crystal & system & method & remark & Zn 1s binding energy shift in the initial-state approximation, relative to the Zn mean in the pristine film [eV] & initial-state Zn 1s core-level binding energy shift relative to the same atom in the defect-free structure [eV] \\
\hline
glassy InGaZnO4 & Zn atom (bonded to 5 O; 3.91 Å from the defect) at an O vacancy holding one H (charge +1; as H on metal; the missing O was bonded to 2 In and 1 Ga; nearest metals Ga at 1.8 Å, In at 2.2 Å, In at 3.0 Å, Ga at 3.7 Å and Ga at 3.7 Å) & r2SCAN meta-GGA & not checked against measurements; a learned potential made the glass; without the cell's charged background, about 0.2 eV higher per unit of positive charge; with the core hole its sign may differ & 0.14 & 0.10 \\